First-principles data

In6P4SbAs [C222] by HSE06 -> mean atomic volume 27.5 Å^3/atom
monoclinic TaW3S5Te3 [Pm], neutral point defect Ta_Te (site 2 of 3), 24-atom simulation cell by r²SCAN+rVV10 -> avg. 1NN radial relaxation around the defect (+ outward, − inward) -0.038 angstrom, largest host-atom relaxation distance 0.235 angstrom
tetragonal Ba2MgF6 (100) surface [I4/mmm], d_slab = 8.0 Å by HSE12s+SOC -> IP 9.25 eV
SrMnNiAs2 [I-4m2], (100) surface, 4.0 Å film by LDA -> magnetic moment 0.60 μB per atom
orthorhombic Y3ScBiTe3 [Amm2] by PBEsol -> enthalpy of formation -1.23 eV per atom
PdCl2, neutral point defect V_Pd in a sheet, supercell of 36 atoms, under palladium-rich conditions by PBEsol -> ΔEf 1.98 eV
orthorhombic Li9BiSb2 [Immm] by HSE06 -> enthalpy of formation -0.70 eV per atom
monoclinic BaSr3Sn2O8 [Cm] by r2SCAN -> enthalpy of formation -2.66 eV per atom
Nb8Mo, (110)-oriented slab, approx. thickness 14 Å, Ti instead of the outermost Nb by HSE06 -> magnetic moment 0.62 μB per atom
cubic ScTiIrNi (110) surface [F-43m], d_slab = 10.9 Å by LDA (remark: doubtful: it includes the strain energy of another functional's geometry) -> E_surf 1.95 J/m²
tetragonal Fe5Al3B2 [P4/mbm], neutral point defect V_Al (15-fold site), 40-atom simulation cell by PBEsol -> density of states N(E) averaged over approximately EF ± 0.4 eV 0.886 states/eV per atom, near-EF spin polarization -54.32 %, largest local spin magnetic moment μ_spin 1.293 μB
Zr2PdSi2 [Immm], (100) surface, 5.7 Å film by PBEsol -> computed Eg 0.00 eV